| crystal | case | theory | remark | Mn 3d character of the added electron's orbital in the dissociated anion [%] | C 2p character of the added electron's orbital in the dissociated anion [%] | O 2p character of the added electron's orbital in the dissociated anion [%] | proportion of the fragmented anion's extra-electron orbital not accounted for by shells occupied in the isolated atoms [%] | root-mean-square (RMS) radius of the attached electron's orbital in the fragmented anion [Å] |
|---|---|---|---|---|---|---|---|---|
| gaseous MnCp(CO)(OH2) | name: aqua(carbonyl)(cyclopentadienyl)manganese | ωB97M-V//ωB97X-D3(BJ) | spin-contaminated | 38 | 37 | 21 | 5 | 1.7 |